Simulation summary

[r2SCAN] GaV2Ta in P4/mmm, No. 123: electrons per atom (filled shells, Ta 5d) = 4.1, band centre from the Fermi level (filled shells, Ta 5d) = -2.37 eV, electrons per atom (filled shells, V 3d) = 3.9, band centre from the Fermi level (filled shells, V 3d) = -1.91 eV, electrons per atom (filled shells, Ga 4s) = 1.2, band centre from the Fermi level (filled shells, Ga 4s) = -7.16 eV
[r2SCAN] RhPt9Sn2 in P4/mmm: electrons per atom (filled shells, Rh 4d) = 8.1, band centre from the Fermi level (filled shells, Rh 4d) = -2.78 eV, electrons per atom (filled shells, Pt 5d) = 9.0, band centre from the Fermi level (filled shells, Pt 5d) = -3.46 eV, electrons per atom (filled shells, Sn 5s) = 1.4, band centre from the Fermi level (filled shells, Sn 5s) = -8.44 eV
[r2SCAN+U] MoTaZn2O6 in P2_1/m, No. 11: electrons per atom (filled shells, O 2p) = 5.1, band centre from the valence band top (filled shells, O 2p) = -3.98 eV
[r2SCAN] Mo2VSi in P4_2/mmc, No. 131: electrons per atom (filled shells, V 3d) = 4.0, band centre from the Fermi level (filled shells, V 3d) = -1.86 eV, electrons per atom (filled shells, Mo 4d) = 5.4, band centre from the Fermi level (filled shells, Mo 4d) = -3.00 eV, electrons per atom (filled shells, Si 3p) = 2.9, band centre from the Fermi level (filled shells, Si 3p) = -4.15 eV
[r2SCAN] AuRh2Mg3 in Cmmm, No. 65: electrons per atom (filled shells, Rh 4d) = 8.9, band centre from the Fermi level (filled shells, Rh 4d) = -1.88 eV, electrons per atom (filled shells, Au 5d) = 9.8, band centre from the Fermi level (filled shells, Au 5d) = -5.18 eV
[r2SCAN+rVV10] Rb12NpO7 in R-3: electrons per atom (filled shells, Rb 4p) = 6.0, band centre from the Fermi level (filled shells, Rb 4p) = -12.53 eV, electrons per atom (filled shells, Np 6d) = 1.7, band centre from the Fermi level (filled shells, Np 6d) = -4.07 eV, electrons per atom (filled shells, Np 5f) = 3.6, band centre from the Fermi level (filled shells, Np 5f) = -2.52 eV
[r2SCAN] KAc(NH2)4 in C2/c: electrons per atom (filled shells, K 3p) = 6.0, band centre from the valence band top (filled shells, K 3p) = -12.83 eV, electrons per atom (filled shells, Ac 6d) = 1.1, band centre from the valence band top (filled shells, Ac 6d) = -2.24 eV, electrons per atom (filled shells, Ac 5f) = 0.4, band centre from the valence band top (filled shells, Ac 5f) = -1.79 eV
[r2SCAN] Sc2Fe3Ir in P63/mmc: electrons per atom (filled shells, Sc 3d) = 1.9, band centre from the Fermi level (filled shells, Sc 3d) = -1.99 eV, electrons per atom (filled shells, Fe 3d) = 6.7, band centre from the Fermi level (filled shells, Fe 3d) = -2.61 eV, electrons per atom (filled shells, Ir 5d) = 8.1, band centre from the Fermi level (filled shells, Ir 5d) = -3.30 eV
[r2SCAN] HfNb2 in I4/mmm: electrons per atom (filled shells, Hf 5d) = 2.9, band centre from the Fermi level (filled shells, Hf 5d) = -1.57 eV, electrons per atom (filled shells, Nb 4d) = 4.3, band centre from the Fermi level (filled shells, Nb 4d) = -1.60 eV
[r2SCAN] TaSr2TlO6 in P2_1/c, No. 14: electrons per atom (filled shells, O 2p) = 5.1, band centre from the valence band top (filled shells, O 2p) = -1.72 eV
[r2SCAN+U] NpRb2Br4Cl2 in C2/m, No. 12: electrons per atom (filled shells, Rb 4p) = 6.0, band centre from the valence band top (filled shells, Rb 4p) = -9.32 eV, electrons per atom (filled shells, Np 6d) = 2.2, electrons per atom (filled shells, Np 5f) = 3.8, band centre from the valence band top (filled shells, Np 5f) = -0.82 eV, electrons per atom (filled shells, Br 4p) = 5.4
[r2SCAN] Pd3IrGe2 in Ibam, No. 72: electrons per atom (filled shells, Ge 4p) = 2.7, band centre from the Fermi level (filled shells, Ge 4p) = -4.04 eV
[r2SCAN] MgFr2F4 in I4/mmm, No. 139: electrons per atom (filled shells, F 2p) = 5.8, band centre from the valence band top (filled shells, F 2p) = -0.96 eV
[r2SCAN] YSbS in P4/nmm, No. 129: electrons per atom (filled shells, Y 4d) = 1.9, electrons per atom (filled shells, Sb 5s) = 1.6, band centre from the Fermi level (filled shells, Sb 5s) = -9.55 eV, electrons per atom (filled shells, Sb 5p) = 3.4, electrons per atom (filled shells, S 3p) = 4.8, band centre from the Fermi level (filled shells, S 3p) = -3.57 eV
[r2SCAN] RbBi3O4Cl2 in Amm2: electrons per atom (filled shells, Rb 4p) = 6.0, band centre from the valence band top (filled shells, Rb 4p) = -8.53 eV, electrons per atom (filled shells, Bi 6s) = 1.7, band centre from the valence band top (filled shells, Bi 6s) = -8.06 eV, electrons per atom (filled shells, Bi 6p) = 1.4, band centre from the valence band top (filled shells, Bi 6p) = -2.89 eV
[r2SCAN] MgZnMn4S8 in I-4m2: electrons per atom (filled shells, Zn 3d) = 10, band centre from the Fermi level (filled shells, Zn 3d) = -7.19 eV, electrons per atom (filled shells, Mn 3d) = 5.2, band centre from the Fermi level (filled shells, Mn 3d) = -3.51 eV, electrons per atom (filled shells, S 3p) = 4.9, band centre from the Fermi level (filled shells, S 3p) = -3.45 eV